First-principles data

bare RuAl(110), surface Ru atom (bonded to 6 Al and 4 Ru, and to C and O of the adsorbate; level with the adsorbate-free surface's top heavy atom) beside intact adsorbed acetone, coverage 1.00 per nm² by r²SCAN+rVV10 -> shortest bond length Ru-Al 2.54 Å, longest bond length Ru-Al 2.69 Å, shortest bond length Ru-Ru 2.88 Å, longest bond length Ru-Ru 3.00 Å, bond length Ru-C (to the adsorbate) 2.10 Å, bond length Ru-O (to the adsorbate) 2.17 Å